Calculated properties

At the EAM (force field) level, Heusler AlPd2Zr (Fm-3m) (+1% biaxial strain in the (001) plane) (remark: without LO-TO splitting) shows a top optical phonon of 217 cm⁻¹.
According to DFT-PBEsol, In2SrBa2AsP3 (Cm) has a volume of 27.6 Å³ per atom.
According to DD-PBE0, wurtzite magnesium selenide (P63mc) has a calculated smallest direct gap of 4.075 eV. Measurements on MgSe (zincblende, F-43m) find a band gap of 4.0 eV.
According to MACE-MPA-0 (machine-learned potential), ZnSrBaAsSb (Pm) has a transverse speed of sound in a polycrystal of 1.746 km/s and an elastic Debye temperature of 179.5 K.
According to DFT-r2SCAN, chalcopyrite copper indium sulfide (I-42d) has a lattice constant a of 5.521 Å, a lattice constant c of 11.13 Å, a density of 4.746 g/cm³, a mean distance to the nearest neighbour of 2.356 Å, a shortest distance from S to its first shell of neighbours of 2.311 Å and a longest distance from S to its first shell of neighbours of 2.491 Å. In the lab, it shows a = 5.517, c = 11.05 Å (tetragonal) and a density of 4.75 g/cm³ (chalcopyrite).
At the HSEsol+SOC level, V2CSi (Pmn21) shows a density of states within about 0.2 eV of the Fermi level of 0.283 states/eV per atom.
According to DFT-r2SCAN, TiLaSi (P4/nmm) has a resistivity times mean free path, ρλ (along c) of 14.96 10⁻¹⁶ Ω m².
According to DFT-r2SCAN, PtHfSi (F-43m) (+2% uniaxial strain along [001]) has a density of 11.90 g/cm³, a mean distance to the nearest neighbour of 2.631 Å, a shortest distance from Si to its first shell of neighbours of 2.631 Å, a longest distance from Si to its first shell of neighbours of 2.631 Å and a mean transverse strain of -0.702 %.
At the r²SCAN+rVV10 level, ScZn3InO6 (R3m) shows a mean electron mass of 0.26 electron masses.
At the DFT-HSE06 level, InCdTlI2Br4 (C2) shows an energy of formation of -0.94 eV per atom.
According to DFT-r2SCAN, InLiCs2F6 (P-3m1) (+0.75% shear strain between [11-20] and [0001]) has an energy relative to the unstrained cell of 0.019 meV/atom and a shear stress of 0.044 GPa.
According to vdW-DF-cx, Ca4O3S (I-42m) (at 12 GPa) has a calculated smallest direct gap of 3.801 eV.